orthorhombic cesium platinum telluride (Cs2PtTe2) (Cmcm); optB86b-vdW; net magnetization 0.0 μ_B/atom
EuW2B6 (Immm); PBE; G-modulus 163 GPa; modulus of elasticity 398 GPa